With DFT-r2SCAN, we obtain for half-Heusler FeSbTa a density of 11.52 g/cm^3, a decomposition energy (negative if stable) of -55 meV/atom and a cohesive energy per atom of 5.24 eV/atom.